At the DFT (LDA) level, the (10-11) surface of RaSb2O6 (space group P-31m) (11.0 Å film) shows an electron affinity of 4.59 eV. According to r²SCAN+D3(BJ)-ATM, the (010) surface of SrCa4O5 (space group C2/m) (5.1 Å film) has an electron affinity of 1.46 eV. According to DFT-HSE06, an Al$_3$GaInSb$_5$(010) slab (space group Imm2) (4.4 Å thin film) has an electron affinity of 3.67 eV. According to DFT-r2SCAN, a Mg$_2$SrAs$_2$(10$\bar{1}$1) slab (space group P$\bar{3}$m1) (6.8 Å thin film) has an electron affinity of 2.00 eV.